First-principles data

With rev-vdW-DF2//r2SCAN+rVV10, we obtain for the reaction [C6H5N]H* + MoO2Cl2 → [C6H5N]MoO2Cl* + HCl at a full inhibitor layer of aniline (bound by aniline → C6H6N* + H*; 1.7 per nm²), less one molecule per cell, on HfO₂ (amorphous, bare surface) (1.19 nm² surface unit cell) (remark: not checked against measurements; one patch of a glass that a learned potential made; the reference layer relaxed to a lower form) a reaction energy between isolated reactants and isolated products of -0.60 eV.
With r2SCAN+rVV10, we obtain for the reaction [C3H3N2]* + Ru(tmm)(CO)3 → [C3H3N2]Ru(tmm)(CO)2* + CO (Ru(tmm)(CO)3 = tricarbonyl(trimethylenemethane)ruthenium) at a full inhibitor layer of imidazole (bound by imidazole → C3H3N2* + ½ H2; 3.9 per nm²) on clean TiN (100) facet (1.78 nm² surface unit cell) (remark: not checked against measurements; other bonds change too) a reaction energy from the separated reactants to the adsorbed products of 0.14 eV and a reaction energy between isolated reactants and isolated products of 0.10 eV.